We ran r2SCAN+rVV10 on an unsupported 5-cation-layer ZrO2 (112) slab cleaved from the tetragonal P42/nmc phase (pristine surface, fixed symmetry, indexed using lattice parameters 3.6, 3.6 and 5.2 Å) (remark: not checked against measurements) and found that its E(parent bulk) − E(monoclinic P21/c bulk) is 60.9 meV per cation.